{"compound": "monoclinic Al4Sc3YGe4", "space_group": "Cm, monoclinic", "method": "r2SCAN meta-GGA", "Sc–neighbour distance averaged over the 9 closest atoms [angstrom]": 2.957, "Y–neighbour distance averaged over the 9 closest atoms [angstrom]": 3.008}
{"compound": "tetragonal AuPt2Hf", "space_group": "I4/mmm, tetragonal", "system": "(001) biaxial strain, ε = +1%", "method": "GGA-PBEsol", "density of electronic states g(E) within roughly 0.2 eV on either side of the Fermi level [states/eV per atom]": 0.285, "⟨vF⟩ [10⁵ m/s]": 6.874, "elastic strain energy [meV/atom]": 2.782, "average in-plane stress (σxx + σyy)/2 (tensile > 0) [GPa]": 2.776}